First-principles data

Formula & Symmetry & System & Theory & r²SCAN adsorption energy of O [eV] \\
\hline
(011̄5) rhombohedral HfNb₂C₂ surface & R3̄m & slab: large & r2SCAN & -3.129 \\
L12 Fe3Ni & Pm-3m & (111) surface & r2SCAN & -1.157 \\
(110) tetragonal Co₉Ge₄B₂ surface & I4̄2m & - & r2SCAN & -0.24 \\
(010) orthorhombic TaNb₂Mo₂ surface & Cmcm & - & r2SCAN & -2.438 \\